First-principles data

Crystal & Symmetry & System & experiment & Method & Remark & Surface energy [J/m2] \\
\hline
spinel Al2S4Zn(100) surface & - & - & - & DFT-r2SCAN & - & 0.65 \\
BiCdZnO2(PO4) & Pnma & (212) surface & - & DFT-PBEsol & - & 0.69 \\
monoclinic rubidium indium telluride RbInTe2(001) surface & C2/c & - & - & r2SCAN+rVV10 & - & 0.22 \\
phe-BeN4P2(10-10) surface & - & - & - & r2SCAN+rVV10 & - & 2.75 \\
orthorhombic potassium gallium antimonide K3GaSb2(011) surface & Ibam & - & - & r2SCAN+rVV10 & - & 0.34 \\
Ca2TaO4 & Pbca & (101) surface & - & DFT-r2SCAN & perhaps lowered by a distortion & 0.82 \\
orthorhombic silver gold scandium oxide AgAuSc2O4(010) surface & Pbcm & - & - & r2SCAN+rVV10 & - & 1.08 \\
cubic Li-Au-In compound LiAuIn2(311) surface & Fm-3m & - & - & r2SCAN+rVV10 & perhaps lowered by a distortion & 0.51 \\
trigonal CoI4MgSbSc2(10-17) surface & P3m1 & no spin & - & r2SCAN+rVV10 & may be polar & 0.46 \\
triclinic Ag8CuGa7Mg15S32Sn(110) surface & P1 & - & - & DFT-r2SCAN & - & 0.59 \\
orthorhombic sodium oxide Na2O(001) surface & Pnma & - & - & DFT-r2SCAN & - & 0.51 \\
alpha-Fe2O3 & R-3c & (11-20) surface & Fe2O3 (haematite, R-3c): mean surface energy 1.357 J/m² (surface free energy in vacuo) & r2SCAN+U & - & 1.51 \\